DFT results

BLYP gives the Ni-Cu-Zn compound NiCu6Zn (space group P4/mmm) (biaxially strained by +0.75% in the (001) plane) a DOS near E_F (about ±0.2 eV) of 0.342 states/eV per atom.